First-principles data

the F-decorated (0001) Σ7 twist GB in HCP Ru (areal solute density 0.75 atoms/nm²) was studied in DFT-PBEsol (remark: the same calculation in r2SCAN missed its lab check), where its segregation energy at the most stable site, relative to the most stable site in bulk Ru (negative = bound) equals -1.56 eV. Within PBE0-D3(BJ) on r2SCAN+rVV10 geometries, the reaction Hf-N + HCl → Hf-Cl + H-N of one molecule with one Hf-N bond in amorphous phase of Hf₂Si₂O₅N₂ (at one 2.17 Å bond picked as typical, with the attacked Hf bonded to 3 N and 5 O, and the leaving N to 1 Si and 3 Hf at angles of 90°, 109° and 125° to the bond) (remark: a learned potential made the glass; the molecule falls apart with no barrier; the attacked bond doesn't fully break) is found to have a calculated Γ–Γ gap of the periodic cell in the product configuration of 5.04 eV. Interstitial Mn in diamond-cubic Ge [Fd-3m] (at the measured lattice, charge +1, spin 2, about C3v symmetry, nucleus: Mn with 10 Ge at 2.46 to 2.89 Å, part of the defect and with the most spin) was studied in DFT-HSE06 (remark: transition-metal guests' couplings missed their lab check; the orbital term is left out, and may be large), where its ⁵⁵Mn isotropic hyperfine coupling constant equals -109 MHz and its ⁵⁵Mn anisotropic hyperfine coupling b (A∥ = a + 2b) equals -15.3 MHz. Within r2SCAN+rVV10, a gain peak (mostly the symmetric C-H stretch of CH3 bonded to Ga) in the infrared difference spectrum (after less before, reacting groups only, field normal to the surface, 20 cm-1 line width) of the step GaMe3 → GaMe2* + Me* on bare Mo(110) (1.1 nm² cell) (remark: not checked against measurements; the product may have lower forms) is found to have a per-cell gain in infrared absorption intensity, given as that of one equally tall line of 11 km/mol. Within DD-PBE0 on HSE06 geometries, a vacancy–Si defect pair (VGa–SiGa) in GaP (charge +1, spin 3/2, about Cs symmetry, nucleus: Ga with 4 P at 2.34 to 2.39 Å, 5.98 Å from the atom with the most spin, mean of 2 alike) (remark: the ground state is unsure) is found to have a Voronoi spin population of the atom of 0.011 electrons. Within DFT-HSE06, Ga_As near the Al₂O₃/cation-terminated In₀.₅Ga₀.₅As(001) interface (in In₀.₅Ga₀.₅As, 7.9 Å from Al₂O₃/In₀.₅Ga₀.₅As interface 2, lower cation-terminated In₀.₅Ga₀.₅As(001) face, site coordinated by 2 Ga and 2 In) (remark: one site in one model) is found to have a total spin moment in charge state 0 of 0.00 Bohr magnetons, a d(Ga–Ga), shortest bond of the Ga atom, q = 0 of 2.417 angstrom and an IAO charge of the Ga atom, charge state 0 of -0.18 e. A Zn atom occupying a Si lattice site (ZnSi) in 3C-SiC (N↑ − N↓ equivalent to 3 μB at q = +1 and 2 μB at q = 0) was studied in DD-r2SCAN (remark: such values missed their lab check), where its photoluminescence linewidth at 0 K for recombination of a conduction-band electron with the defect in charge state +1 equals 0.35 eV. Within DFT-r2SCAN, a threefold-coordinated Ga atom with one dangling bond and three N neighbours, near the interface between Al₂O₃ and Al₀.₂₅Ga₀.₇₅N(0001) (0.9 Å into the Al0.25Ga0.75N from interface 1, the Ga face, (0001), of Al0.25Ga0.75N against Al2O3, total charge 0, reaction: Ga-H → bare Ga + H on a nearby anion) (remark: one path at one site in one model; not checked against measurements) is found to have an E_TS − E_IS of 2.37 eV, a reverse barrier of 0.66 eV and a ΔE = E_final − E_initial of 1.71 eV. Within HISS, an N vacancy with added H near the interface of Si₃N₄ on the polar faces of GaN (1.5 Å deep in a-Si₃N₄ on Ga-face GaN (0001), interface 1) (remark: one site in one model; the defect moves or rebonds away from this site; the passivant doesn't stay bonded at the defect; not checked against measurements) is found to have a H binding energy at fixed charge state q = +1 (free-atom reference, positive = bound) of 2.12 eV, a H binding energy at fixed charge state q = 0 (free-atom reference, positive = bound) of 3.77 eV, an E_bind(H) (relative to the isolated atom, ε_F at the VBM of GaN, positive if exothermic) of 4.83 eV, a binding energy relative to an isolated H atom with the Fermi level at midgap of GaN (positive = bound) of 2.81 eV and a binding energy with respect to free atomic hydrogen for a Fermi level at the GaN conduction-band edge (positive means favourable) of 2.09 eV. An In atom (bonded to 5 O; to 6 O without the defect; 3.85 Å from the defect) at an O vacancy (charge +2; the missing O was bonded to 3 In and 1 Ga; nearest metals In at 2.3 Å, Ga at 2.4 Å, In at 2.6 Å, In at 2.8 Å and In at 3.8 Å) in amorphous In-Ga oxide (In:Ga = 1:1) was studied in HSE06 on r2SCAN geometries (remark: such values missed their lab check, which had only other elements; a learned potential made the glass), where its ¹¹⁵In quadrupolar coupling constant C_Q equals 374 MHz. Within DFT-r2SCAN, an O atom (bonded to 3 Ga; to 1 In and 2 Ga without the defect; 3.75 Å from the defect) at interstitial H (charge -1; as a hydroxyl; nearest metals Ga at 2.3 Å, Zn at 2.4 Å, In at 2.9 Å, Zn at 3.1 Å and In at 3.3 Å) in amorphous In-Ga-Zn oxide (In:Ga:Zn = 2:1:2) (remark: not checked against measurements; a learned potential made the glass; the structure isn't a minimum in HSE06; metals trap two of the electrons, and in HSE06 such forms are almost never as stable as charge +1; includes a lasting rearrangement of the glass; without the cell's charged background, about 0.2 eV higher per unit of positive charge; with the core hole its sign may differ) is found to have a ΔE_B(O 1s, initial state) with respect to the pristine-film O average of 0.35 eV and a ΔE_B(O 1s, initial state) with respect to the same site in the defect-free cell of 0.06 eV. Si–Ge bond cleavage in SiF₃-Ge(GeH₃)₃ (a cluster model of SiGe) by F⁻ in aqueous solution (3 additional explicit water molecules, 1 M etchant, associative mechanism) was studied in ωB97M-V/SMD//B3LYP-D4 (remark: this method missed its lab check; the change with temperature is unreliable; rough, as its top isn't a saddle; ωB97M-V's barriers for Ge and SiGe are far above those from measured etch rates), where its ΔG‡ at 80 °C (maximum rise in G from the reactants or any prior minimum) equals 41.8 kJ/mol and its log10 of the Eyring rate constant per bond (s⁻¹) at 80 °C and 1 M etchant equals 6.7. A Cr atom occupying a Ga lattice site (CrGa) in monoclinic Ga₂O₃ (octahedrally coordinated Ga site, +1 charge state, spin with 2 unpaired electrons) was studied in DFT-PBEsol (remark: its small supercell probably lowers the symmetry; sensitive to a small gap between the defect's levels), where its bond-stretching force constant k between Cr and its nearest O neighbor equals 8.3 eV/Å², its bond-stretching force constant between chromium and each of its 2nd to 3rd closest oxygen atoms equals 5.6 eV/Å², its Cr–O stretching force constant for the 4th nearest O atom equals 3.7 eV/Å² and its k_stretch(Cr–O) for the 5th–6th nearest O equals 3.0 eV/Å². Within DFT-HSE06, a W–C defect pair (WHf–CO) in ordered Hf₀.₅Zr₀.₅O₂ [Pc, #7] (polar orthorhombic phase, Hf and Zr in alternate (001) planes, charge -1, spin 1/2, on the O site with 1 Hf and 2 Zr at a mean 2.11 Å, about C1 symmetry, nucleus: O with 1 W at 2.02 Å, 1 Zr at 2.15 Å and 1 Hf at 2.16 Å, 2.02 Å from the atom with the most spin) is found to have a ¹⁷O HFC principal value A_ii (lowest in magnitude) of 5.54 MHz, an intermediate-magnitude principal value of the ¹⁷O hyperfine tensor of 7.00 MHz, a ¹⁷O principal hyperfine coupling constant (largest in magnitude) of -8.79 MHz and a core spin-polarisation contribution to A_iso(¹⁷O) of 2.59 MHz. a 4-atom Co nanocluster on the clean surface of hexagonal La₂O₃, (0001) orientation (adsorbed without reacting with the surface) was studied in DFT-PBEsol (remark: the same calculation in r2SCAN+rVV10 missed its lab check), where its E(heaped or upright) − E(flat-lying) equals -0.25 eV. An O atom (bonded to 3 In; 2.38 Å from the defect) at an O vacancy with one H 2.3 Å away (charge -1; as H on metal; the missing O was bonded to 3 In; the metals nearest to the vacant site are In at 1.5 Å, In at 1.9 Å, In at 2.3 Å, In at 3.1 Å and In at 3.5 Å) in amorphous In-Ga-Zn oxide (In:Ga:Zn = 10:1:1) was studied in HSE06 on r2SCAN geometries (remark: such values missed their lab check; a learned potential made the glass; it may ionize in a larger cell; metals trap two of the electrons, and in HSE06 such forms are almost never as stable as charge +1), where its ¹⁷O quadrupole coupling C_Q (eQV_zz/h) equals 5.68 MHz. Within HSE06 at r2SCAN's lattice, a Si–Mn defect pair (SiGa–MnGa) in GaN (charge 0, Cs symmetry, local vibrational mode: the highest of 8, mainly a stretch of N-Si) is found to have a harmonic wavenumber of 832 cm⁻¹. hexagonal Ti₂AlC [P6₃/mmc, #194] (MAX phase, [1̄21̄0] shear in the (101̄0) plane with the other five stress components relaxed) was studied in DFT-r2SCAN, where its relative volume change at 1.4% shear strain equals 0.0 %, its relative volume change at 3.5% shear strain equals 0.0 %, its relative volume change at 7% shear strain equals 0.2 %, its relative volume change at 10.5% shear strain equals 0.3 %, its relative volume change at 14% shear strain equals 0.5 % and its relative volume change at 17.5% shear strain equals 0.7 %. Within DFT-r2SCAN, cleavage on the (11-20) plane of Sc [P63/mmc] (cut between atomic planes 1.67 Å apart) (remark: a lower, probably false magnetic state was set aside) is found to have an unrelaxed E_sep (opening δ = 1.05 Å) of 0.980 J/m², an unrelaxed E_sep (opening δ = 1.4 Å) of 1.385 J/m², an unrelaxed E_sep (opening δ = 1.9 Å) of 1.875 J/m², an unrelaxed E_sep (opening δ = 2.6 Å) of 2.336 J/m², an unrelaxed E_sep (opening δ = 3.6 Å) of 2.644 J/m² and an energy per unit area to pull the two halves far apart without relaxation of 2.789 J/m². Within HSE06 + one-dimensional multiphonon theory, a N–Ge defect pair (NSi–GeSi) in Si (N↑ − N↓ equivalent to 1 μB at q = 0 and 0 μB at q = -1) (remark: from an extrapolated curve; other routes probably dominate; such values missed their lab check badly, and real capture can be far faster) is found to have a direct nonradiative multiphonon hole capture cross section at room temperature, initial charge state -1 of 3.1e-17 cm², a direct nonradiative multiphonon hole capture cross section at T = 150 K, initial charge state -1 of 5.6e-19 cm², a direct nonradiative multiphonon hole capture cross section at T = 450 K, initial charge state -1 of 2e-16 cm², a nonradiative hole capture coefficient at room temperature, direct multiphonon emission, for a centre initially in charge state -1 of 4.8e-10 cm³/s and an E_a(σ_p) near 300 K, q = -1 before capture of 0.14 eV. The reaction Te (adatom) + Si (top layer) → Te (top layer) + Si (adatom) (an adatom's exchange into the top layer) on Si₀.₇₅Ge₀.₂₅ (001) 2x1, clean, fully strained to Si, in-plane strain −1.0% (slab model with a 2.36 nm² lateral cell) was studied in transition-state theory on rev-vdW-DF2//r2SCAN+rVV10 (remark: not checked against measurements; a bare dimer is flat rather than buckled in some state; one random arrangement of the alloy; this method's largest rise lies between other states), where its log10 of the rate coefficient in s⁻¹ for the barrier crossing out of an intermediate at 400 °C equals 0.5, its log10 of the rate coefficient in s⁻¹ for the barrier crossing out of an intermediate at 600 °C equals 3.3, its log10 of the rate coefficient in s⁻¹ for the barrier crossing out of an intermediate at 800 °C equals 5.2 and its log10 of the rate coefficient in s⁻¹ for the barrier crossing out of an intermediate at 1000 °C equals 6.4. Within r2SCAN+rVV10, the band of the symmetric Cu-O stretch of O bonded to three Cu (one mode per cell) at the reacting site after the step MoO2Cl2 → MoOCl2* + O* on bare Cu(111) surface (computational cell 0.9 nm² in area) (remark: such values missed their lab check in r2SCAN+rVV10; the product may have lower forms) is found to have a harmonic wavenumber of 515 cm⁻¹. A Ga atom (bonded to 4 O at 1.82 to 1.86 Å) (the 2nd highest in coupling of 4 such) in amorphous GaZnO_x (Ga/Zn = 2/1) (quenched, defect-free, sample ID 8) was studied in HSE06 on r2SCAN geometries (remark: such values missed their lab check; a learned potential made the glass), where its ⁷¹Ga quadrupolar coupling constant C_Q equals 13.0 MHz. Within HSE06 on r2SCAN geometries, a Ga atom (bonded to 5 O at 1.87 to 2.08 Å) in amorphous 1:4:1 indium-gallium-zinc oxide (quenched, defect-free, sample ID 4) (remark: such values missed their lab check; a learned potential made the glass) is found to have a ⁷¹Ga quadrupolar coupling constant C_Q of -18.6 MHz. A C atom (bonded to 3 H and C; C-C 1.53 Å; one of 3 alike) of intact adsorbed Hf(NEtMe)4 on HfO₂(1̄11) (monoclinic, fluorinated, F coverage 18.3 nm⁻²) (adsorption density 0.76 nm⁻²) was studied in HSE06 ΔSCF on r2SCAN+rVV10 geometries (remark: its lab check passed, but had no case like this; the surface is metastable, as it has a lower form; a bond of the surface opens), where its C 1s binding energy (referenced to the vacuum level of the adsorbate-free surface, calibrated to one measured line) equals 290.99 eV. ZrO₂ with the tetragonal P42/nmc structure (in-plane cell vectors of the polar phase's (011) plane scaled by +3% biaxial strain, own orientation of lowest energy) was studied in DFT-PBEsol (remark: the same calculation in r2SCAN+rVV10 missed its lab check; the tetragonal cell is distorted, and is tetragonal only on average), where its film energy relative to the polar orthorhombic phase (Pca2_1) film equals 30.2 meV per formula unit. Within rev-vdW-DF2, gaseous Ga(CNtBu)(tBu)3 (from the crystal, s.g. P21/c, 8 f.u./primitive cell) is found to have a dipole moment of 7.61 D and a mean bond length ⟨d(Ga–C)⟩ of 2.070 angstrom. Within r2SCAN+rVV10, isolated Sc atom on a suspended pristine 1T-HfSe₂ monolayer (landing site, 48 atoms in the sheet supercell) (remark: the spin state depends on the k-mesh) is found to have an ε_HOMO relative to E_vac on the atom's side of -4.45 eV and an ε_LUMO relative to E_vac on the atom's side of -4.21 eV. Within LAK on r2SCAN geometries, an O atom (bonded to 2 In and 1 Zn; to 2 In and 2 Zn without the defect; 3.37 Å from the defect) at an O vacancy (charge 0; the missing O was bonded to 2 In and 2 Zn; nearest metals Zn at 1.5 Å, In at 1.9 Å, In at 2.3 Å, Zn at 2.3 Å and Zn at 3.5 Å) in amorphous 3:1:1 indium-gallium-zinc oxide (remark: such values missed their lab check; a learned potential made the glass; it may ionize in a larger cell; the sign means little, as η is near 1) is found to have a ¹⁷O quadrupole coupling C_Q (eQV_zz/h) of -3.10 MHz. [SbF₄(OH)]²⁻(aq) (distorted square-pyramidal environment, total spin 0) was studied in ωB97M-V/SMD//B3LYP-D4 with no outer waters, where its lowest Wiberg index of any antimony–fluorine bond equals 0.36, its maximum Sb–F bond order (Wiberg) equals 0.38 and its antimony–hydroxo Wiberg bond order (WBO) equals 0.64. Within r2SCAN+rVV10, the band of the Hf-O stretch of O bonded to Hf and Zn (mixed with the motion of the slab's own bonds; one mode per cell) at the reacting site after the step Zn-O-H* + Hf(NMe2)4 → Zn-O-Hf(NMe2)3* + HNMe2 (earlier: ZnMe2 binds at O-H and loses Me as CH4, then H2O replaces the grafted group's Me with OH, releasing CH4) on α-cristobalite SiO₂(101) slab bearing 4.9 single silanols (≡Si-OH) per square nanometer of surface (computational cell 1.6 nm² in area) (remark: such values missed their lab check in r2SCAN+rVV10; the product may have lower forms; less sure, as it couples to atoms that were held) is found to have a harmonic wavenumber of 739 cm⁻¹ and an ω_harm (D in place of H) of 740 cm⁻¹. An ordered monolayer of the aminosilane C14H16F17NSi (O-H* + R-SiMe2(NMe2) → O-SiMe2R* + HNMe2, R = 1H,1H,2H,2H-perfluorodecyl) on hydroxylated wurtzite ZnO(0001), with 5.6 bridging OH per nm² was studied in optB88-vdW on rev-vdW-DF2 geometries (remark: this kind of calculation missed its lab check; the polar slab has an unscreened field), where its more stable of the coverages 2.22 and 2.77 by energy per molecule equals 2.77 molecules/nm².